Simulation summary

formula, space group, case, theory, d_NN(Ir–Se) at q = -1 [Å], "distance of the Ir atom from the lattice site, charge -1 [Å]"
MgZnSe2, P-4m2, "Ir on Mg's site, an ordered alloy", r²SCAN+rVV10, 2.47, 0.41